Compound	Space group	System	Theory	Remark	Result
TaSi2	P6222	vacancy-assisted Y migration, replacing tantalum, with a tantalum-site vacancy as its partner	r2SCAN meta-GGA	not checked against measurements	solute–vacancy binding energy (positive = attractive) 0.26 eV
AlN(10-10), with one OH on each top Al and one H on each top N	-	reaction O-H* + Ti(NMe2)4 → O-Ti(NMe2)3* + HNMe2 (first ligand exchange), 0.93 nm² cell	r2SCAN+rVV10	not checked against measurements	pre-reaction adsorption energy, negative when bound -1.06 eV
low-cristobalite SiO2(101) (single-silanol coverage: 4.9 nm⁻²)	-	band of the Si-O stretch of OH bonded to Ga and Si (one mode per cell) at the reacting site after the step O-SiMe3* + GaMe3 → O-GaMe2* + SiMe4 (earlier: SiMe3(NMe2) binds at O-H and loses NMe2 as HNMe2), 1.6 nm² surface cell	DFT (PBEsol)	the product may have lower forms	⟨d⟩ of the stretching bonds 1.670 Å
the reaction CH3CH2OH* → CH3CH2O* + H* on Ru(0001) precovered with 1.3 dmbd per nm²	-	1.59 nm² cell, dmbd: 2,3-dimethylbutadiene	harmonic transition-state theory on rev-vdW-DF2	this method missed its lab check on clean surfaces' barriers; any barrier to entering the layer is left out	decadic logarithm of the reactive sticking coefficient at 300 °C in the absence of blocking by the layer -1.7
the aqueous cleavage of the Sn-O bond of SnF3-OSn(OH)3 (a cluster model of SnO2) by HF	-	3 further explicit waters, etchant at 1 mol/L, a path on which the metal first binds the new group	LC-ωPBE-D3(BJ)/SMD//B3LYP-D4	this method missed its lab check; the metal has fewer neighbors than in many solids, so may react far more easily than its film; the metal may hold too few waters; ωB97M-V's barriers on metals are below measured ones; forms with a further bridge, which can be much lower, were left out	largest free energy barrier at 25 °C measured from the reactants or any preceding minimum 70.5 kJ mol⁻¹; log10(k_Eyring/s⁻¹) per bond at 25 °C with 1 mol/L etchant 0.4
N-for-O substitution with extra H near the interface of a-SiO2 capping a-InGaZnO4 (model 2)	-	a-InGaZnO4 side of interface 1, d = 1.5 Å	r2SCAN meta-GGA	one site in one model; the defect moves or rebonds away from this site; an unsure charge correction; the passivant doesn't stay bonded at the defect; a nearby site is lower; a lower state of another sort isn't counted; includes a wider rearrangement of the stack; its depth differs with its charge; not checked against measurements	detachment energy of hydrogen as a free atom, with the charge state staying at +4 2.96 eV
bare Rh(111)	-	surface Rh atom (bonded to 9 Rh, and to C and Ni of the adsorbate; 0.1 Å above the adsorbate-free surface's top heavy atom) beside the adsorbed product of the step Ni(CO)4 → Ni(CO)3* + CO*, coverage 1.01 per nm²	RPBE ΔSCF on r2SCAN+rVV10 geometries	its lab check passed, but had no case like this; the product may have lower forms	Rh 3d5/2 core-level binding energy (CLBE, Fermi-level reference, aligned to one measured peak) 306.91 eV; rhodium 3d5/2 core-electron binding energy shift (ΔCEBE) from the same level in the substrate -0.31 eV
ZrB2	P6/mmm	C bound to the Zr vacancy, C coordination: 3 B, host B off-site	r2SCAN meta-GGA	rough, from a coarse k-mesh	relaxation volume -6.3 Å^3
HfSiO4	I41/amd	Sb on Hf's site, net spin 0 μB at charge -3 and 1 μB at charge -4	HISS	one charge is never the lowest (negative U); such barriers missed their lab check, and real ones can be far lower	classical barrier for electron capture at charge state -3 (configuration-coordinate diagram) 0.08 eV; Marcus electron-capture barrier, q = -3 0.08 eV
a Ge vacancy near the interface of GeO2 on Ge(001)	-	0.1 Å into the amorphous GeO2 from interface 2, at a site bonded to 1 Ge + 3 O	HSE06 hybrid DFT	one site in one model; the carrier is trapped on other atoms nearby; this method missed its lab check	73Ge isotropic hyperfine interaction at the main spin-bearing atom, charge state +1 -201.2 MHz
Cu	Fm-3m	substitutional Ni-P pair (both on Cu sites), 108 atoms in the defect-free supercell	RPBE on rescaled r2SCAN geometries	the same calculation in r2SCAN missed its lab check on indium's pairs in Cu and Ag	E_bind for the most energetically favourable geometry found (positive if bound) 0.133 eV
reactant complex (RC) for the ligand-exchange reaction MoH2Cl2 + SiH4 → MoH3Cl + SiH3Cl in the gas phase	-	triplet state	PW6B95-D3(BJ)//ωB97X-D3(BJ)	not checked against measurements	H − H(separated reactants) at 298 K -31.0 kJ mol⁻¹
Y replacing Hf near the interface of an amorphous HfO2 layer on amorphous InGaZn4O7	-	layer: amorphous HfO2, distance from interface 1: 0.7 Å, bonded atoms: 5 O	TASK	one site in one model; a metastable level in HSE06; involves a charge at which the stack's own anions bond to each other; the same calculation in HSE06 missed its lab check	Et − Ev (+1/0), a-InGaZn4O7 0.64 eV
the gas-phase protolysis ScBr3 + (CH3)3CNH2 → Sc((CH3)3CNH)Br2 + HBr	-	-	collision-limit rate theory on CCSD(T)//ωB97X-D3(BJ)	the same calculation in ωB97M-V missed its lab check on rates; no saddle was found, and the real rate may be far lower; the pair may be trapped as a complex	common logarithm of an upper bound on the second-order rate coefficient in cm³ molecule⁻¹ s⁻¹ at 100 °C in the infinite-pressure limit -21.0; common logarithm of an upper bound on the second-order rate coefficient in cm³ molecule⁻¹ s⁻¹ at 200 °C in the infinite-pressure limit -18.9; common logarithm of an upper bound on the second-order rate coefficient in cm³ molecule⁻¹ s⁻¹ at 300 °C in the infinite-pressure limit -17.4; common logarithm of an upper bound on the second-order rate coefficient in cm³ molecule⁻¹ s⁻¹ at 400 °C in the infinite-pressure limit -16.4
bare Si(100), with buckled dimers (p(2×2))	-	surface Si atom (bonded to 3 Si, and to N of the adsorbate; 0.4 Å below the adsorbate-free surface's top heavy atom) beside reacted SiH2(NHtBu)2 (split into C8H21N2Si (on Si) and H (on Si)), coverage 0.42 per nm²	r2SCAN on r2SCAN+rVV10 geometries	other products may be lower	Bader effective charge of silicon in the ground state 0.19 e; Q_Bader of Si (final state, incl. core-hole charge) -0.60 e
Ge(OH)4 + C7H6O3 = Ge(C7H5O3)(OH)3(H2O) (aqueous)	-	ligand, in any protonation state: salicylate	PBE0-D3(BJ)/SMD//B3LYP-D4 with 12 explicit outer waters	not checked against measurements, and ωB97M-V/SMD's mean absolute error on binding constants is 2.5 log units	log K value for the reaction at 25 °C -3.7
W segregant at the coincidence interface between Cu(111) and β-Si3N4(0001)	-	A = 0.50 nm² per solute, coincidence lattice of 9:1 surface meshes, azimuthal rotation 0°, Si3N4 strained by -0.3% and -0.3%	DFT (PBEsol)	the same calculation in r2SCAN missed its lab check; an idealized interface, with no sites tried inside the Si3N4; the fracture surfaces are metastable; the conductor would break within itself first; holds only for this coverage, as the guest rebuilds the face; includes a transfer of charge that parted faces wouldn't have	Rice-Wang embrittlement energy per solute atom, signed negative for embrittlers and positive for cohesion enhancers, solute ending up on the Si3N4 fracture surface -0.43 eV
reaction Ni(Me-amd)* → Ni* + Me-amd* on Si-terminated NiSi2(111) precovered with 5.2 Cl per nm²	-	1.15 nm² cell, Me-amd: N,N'-dimethylacetamidinate	r2SCAN+rVV10//rev-vdW-DF2	this method puts whole depositions too far uphill	reaction energy for separately adsorbed reactants and products -0.21 eV
alpha-GaN	-	Sc(Ga)-B(Ga), charge +1, Cs symmetry, local vibrational mode: the 4th highest of 8, mostly of atoms other than the defect's B, in a phonon gap	r2SCAN meta-GGA	-	fraction of the mode's kinetic energy on one N atom 1.49 Å from the defect B atom 0.50; mode kinetic energy fraction on N at 1.53 Å from the defect B atom (higher value of 2 such neighbors) 0.17; fraction of the mode's kinetic energy on an N atom 1.53 Å from the defect's B (smaller fraction of 2 such atoms) 0.10; kinetic energy distribution (KED) fraction for one scandium atom in the vicinity of the defect 0.08
4H-SiC(0001), with one H on each top Si atom	-	etch step (*C)SiF3 + HF(g) → *CH + SiF4(g) (HF breaking the last Si-C back bond; once the site has reacted with 2 HF), 0.98 nm² cell	RPBE//r2SCAN+rVV10	r2SCAN+rVV10 missed its lab check on barriers; a higher saddle may lie on the way; on the hexagonally stacked one of this polytype's two terraces; other bonds change too; the saddle covers only a later part of the step	activation barrier relative to the adsorbed reactants 1.06 eV; ΔE‡ measured from the separated reactants 1.02 eV
wurtzite ZnO	P63mc	Rh(Zn) center, charge-state-specific ground-state geometry	HSE06 hybrid DFT	not checked against measurements	lowest principal elastic dipole moment at charge 0 (positive sign: defect expands the lattice) 5.0 eV; intermediate principal elastic dipole component, charge 0 (sign convention: positive = expansive) 5.2 eV; largest eigenvalue of the defect force-dipole tensor at charge 0 (positive when the defect expands the lattice) 5.2 eV
gas-phase dissociation SbMe2Ph → SbMe2 + Ph	-	-	r2SCAN-D4//ωB97X-D3(BJ)	not checked against measurements	energy required to break the bond at T = 0 K 2.70 eV
Ir(111), with a quarter layer of O in fcc hollows (2×2)	-	Cl atom (bonded to 3 Ir of the surface) of reacted SOCl2 (split into ClOS (on Ir and O) and Cl (on Ir)), coverage 0.98 per nm²	PBEsol ΔSCF on r2SCAN+rVV10 geometries	not checked against measurements; other products may be lower	Cl 2p3/2 binding energy shift relative to Cl bonded to S in gas-phase SOCl2 (work function of the adsorbate-free surface added) -2.13 eV
PtSSe stacked AbC AcB on a ZrS2 layer, its Se side down and S side up (Se-Pt-S)	-	stacking listed bottom to top, anions in uppercase, layers strained to a common in-plane lattice constant	r2SCAN+rVV10	not checked against measurements	vdW gap d_vdW (atomic plane to atomic plane) 3.084 Å; ΔV (top vacuum − bottom vacuum) -689.4 mV; interlayer shear mode (SM) frequency for rigid layers 17.2 cm^-1; LB mode frequency (rigid-layer approximation) 34.0 cm^-1; electron transfer from the bottom layer to the top layer -1.67 ×10¹² cm⁻²
Ni substituting for Al at the Σ5 (310)[001] symmetric tilt grain boundary in θ-CuAl2	-	1.1 solute atoms per nm²	RPBE	not checked against measurements; may include another fault beside the boundary	segregation energy from the same sort of site in bulk CuAl2 (negative if bound) at the most stable site -0.91 eV
interstitial F in loosely packed, low-density amorphous InGaZnO4 (5.24 g/cm³)	-	site where it relaxes to a fluoride ion in the -1 charge state, F coordinated to Zn (2.05 Å) and In (2.19 Å), Fermi level at the CBM, relative to ½F2	DD-PBE0	a learned potential made the glass; not checked against measurements; one site in one model	charged-state formation energy (q = -1) -3.73 eV
Si2Cl6 on the Si-terminated tetragonal MoSi2(112) surface at an initial Cl coverage of 6.5 atoms/nm²	-	supercell area of 1.24 nm²	r2SCAN+rVV10//rev-vdW-DF2	the same calculation in rev-vdW-DF2 missed its lab check on clean surfaces; the surface itself rearranges; may include a further rebuilding of the surface	ΔE_ads (negative for stable adsorption) -0.53 eV; adsorption energy difference from the bare surface (positive if weaker) 0.06 eV
monoclinic HfO2	-	Lu(Hf)-C(O), charge state +3, at the O site coordinated by 3 Hf at 2.04–2.14 Å	r2SCAN meta-GGA	such values missed their lab check	initial-state O 1s core-level shift ΔEB with respect to the perfect crystal for the atom at 6.2 Å from the defect centre 0.76 eV
substrate-free ZrO2 film with a thickness of 5 cation layers, cut parallel to the (111) plane of the polar Pca21 crystal	-	polar axis [001], H2O-covered surfaces (4 H2O/46 Å² each)	r2SCAN+rVV10	not checked against measurements	relaxation of the metal-layer spacing d_2,3 compared with the bulk crystal (first layer on the positive side of the polarization) 0.8 %; relaxation of the metal-layer spacing d_3,4 compared with the bulk crystal (first layer on the positive side of the polarization) 0.8 %; relaxation of the metal-layer spacing d_4,5 compared with the bulk crystal (first layer on the positive side of the polarization) 0.1 %
GaAlAs2 (P-4m2) with a substitutional Zn concentration of 3.4×10²⁰/cm³ (3.12% of Ga lattice sites)	-	ordered alloy, neutral dopants in a periodic supercell, undoped r2SCAN lattice parameters, without SOC	r2SCAN meta-GGA	the same calculation in HSE06 missed its lab check	theoretical doped-minus-undoped band gap difference using the host-like band edges -0.015 eV
EtOH adsorbed on fluorinated bixbyite In2O3(111), with 10.1 F per nm²	-	non-dissociative adsorption, θ = 0.56 nm⁻²	rev-vdW-DF2//r2SCAN+rVV10	not checked against measurements; one of several forms of this termination; a bond of the surface opens	binding energy to the surface (negative if bound) -1.33 eV
rutile (TiO2)	-	H(i)-v(O), charge state +1	r2SCAN meta-GGA	the H fills the vacancy	3-atom average of the Ti net atomic charge (Bader) at 2.1 Å from the defect center 2.29 e; Bader charge on a single O atom at 2.5 Å from the defect centre -1.18 e; 8-atom average of the O net atomic charge (Bader) at 2.7 Å from the defect center -1.17 e; 2-atom average of the O net atomic charge (Bader) at 2.9 Å from the defect center -1.17 e; 2-atom average of the O net atomic charge (Bader) at 3.3 Å from the defect center -1.17 e; 2-atom average of the O net atomic charge (Bader) at 3.9 Å from the defect center -1.14 e